DFT results

## YSc$_2$N$_3$ (P-3m1)
DD-RSH-CAM with spin-orbit coupling results
theoretical smallest vertical gap relative to the band gap E$_g$, both from DD-RSH-CAM: 0.84 eV

## GaAl$_3$O$_6$ (R-3)
DD-RSH-CAM with spin-orbit coupling results
theoretical smallest vertical gap relative to the band gap E$_g$, both from DD-RSH-CAM: 0.03 eV